First-principles data

Crystal  Space group  Theory  Result
VUKCl6  P-31c  r2SCAN+U+rVV10  conduction-band effective mass 9.90 m_0
Cr2AlNa3S6  C2/m  HSE06  calculated band-gap energy 2.59 eV
Rh2La2Ca3  C2/m  r2SCAN  Vzz(La) -5.26 ×10²¹ V/m²; quadrupole asymmetry parameter for lanthanum 0.69; magnitude of e²qQ/h at the La site 26.2 MHz; maximum lanthanum nuclear quadrupole resonance (NQR) frequency 5.33 MHz; Vzz(Rh) -11.4 ×10²¹ V/m²; quadrupole asymmetry parameter for rhodium 0.35
NiV5(PO4)6  P1  r2SCAN+U  Pugh's ductility index (B/G) 3.37; longitudinal speed of sound 7.59 km/s; transverse speed of sound 3.50 km/s; average sound velocity 3.94 km/s; characteristic Debye temperature Θ 515 K; lower limit of lattice thermal conductivity 1.6 W/m-K
TiZr4Pb5O15  Cm  r2SCAN  Vzz(Ti) 5.61 ×10²¹ V/m²; quadrupole asymmetry parameter for titanium 0.99; magnitude of e²qQ/h at the Ti site 33.5 MHz; maximum titanium nuclear quadrupole resonance (NQR) frequency 6.42 MHz
WRh2Pt  I4/mmm  r2SCAN  real permittivity ε′ at 633 nm 13; imaginary permittivity ε″ at 633 nm 39
YMnGa2  Cmcm  r2SCAN  number of electrons in occupied 4p states per Ga atom 2.4; EF-referenced center of mass of the occupied Ga 4p partial DOS -2.75 eV
Al2Y7Te2  Imm2  r2SCAN  logarithmic volume derivative of the magnetic moment 0.45; bulk modulus (K) 58.2 GPa
TiSiAs  P4/nmm  r2SCAN  shear modulus 101 GPa; elastic modulus (E) 243 GPa; Poisson coefficient 0.20; ρ 5.32 g/cc; bulk modulus (K) 134 GPa; elastic anisotropy (universal index) 0.19
HgCuSI  Pna21  r2SCAN+rVV10  energy separation between the two highest valence bands 0.01 eV
IrCo5La12  C2/m  r2SCAN+rVV10  minimum lanthanum–cobalt bond distance d_min 2.74 angstrom; minimum lanthanum–iridium bond distance d_min 2.85 angstrom
Al5PdRhCa  Imm2  r2SCAN  minimum rhodium–aluminum bond distance d_min 2.37 angstrom; minimum palladium–aluminum bond distance d_min 2.41 angstrom; minimum calcium–palladium bond distance d_min 3.20 angstrom
NbBaO2N  P4/mmm  r2SCAN  number of electrons in occupied 2p states per N atom 4.3; barycentre of the filled part of the N 2p band referenced to the valence band edge Ev -1.83 eV
Cu2As  P4/nmm  r2SCAN  optical reflectivity R at 450 nm 54 %; optical reflectivity R at 550 nm 27 %; optical reflectivity R at 633 nm 50 %; optical reflectivity R at 650 nm 55 %
Cu2Ca2SbP  P-6m2  r2SCAN  real permittivity ε′ at 633 nm 23; imaginary permittivity ε″ at 633 nm 17
MoVSr2O6  I4/mmm  r2SCAN+U  maximum integrated spin magnetization within an atomic sphere 1.28 μ_B